Calculated properties

Task: estimate the transition-state theory on optB88-vdW//r2SCAN+rVV10 result for tricarbonyl(1,3-cyclohexadiene)ruthenium adsorbed on a full inhibitor layer of pyridine (bound by pyridine → C5H4N* + ½ H2; 4.7 per nm²) on bare copper(111) (lateral cell area: 1.48 nm²) (remark: not checked against measurements; with estimated vibrations).
Answer: log10 of the rate constant of molecular desorption in s⁻¹ (150 °C) 12.5